- gaseous GeCl2(CO)⁻, doublet, in loosely held pieces, anion of: carbonyldichlorogermanium: ωB97X-D3(BJ) q_Hirshfeld(Ge) -0.19 e, q_Hirshfeld per Cl atom -0.37 e, Hirshfeld Nα − Nβ for the Ge atom 0.85, Hirshfeld atomic spin population of each Cl 0.07